First-principles data

Compound & Space group & Case & Functional & Remark & Mean electronic relative permittivity & Long-wavelength refractive index (mean over directions) \\
\hline
BeZn$_{4}$Se$_{3}$Te$_{2}$ & No. 44 & -1% uniaxial strain along [010] & GGA-PBEsol & doubtful & 7.863 & 2.804 \\